{"formula": "isolated W adatom on Cu(111) covered with 0.25 ML of S", "xc": "r²SCAN+rVV10", "remark": "the added element's arrangement is assumed", "saddle-point height over the outermost atom of the clean surface, lowest-energy hopping path [Å]": 0.17}